Q: What does HSE06@PBE give for potassium tetrafluoroaluminate in No. 119?
A: The calculated band gap is 8.6 eV.